Calculated properties

| Compound | System | Functional | Adiabatic ionization energy [eV] |
|---|---|---|---|
| gaseous As2 | name: diarsenic | r²SCAN-D4//ωB97X-D3(BJ) | 9.55 |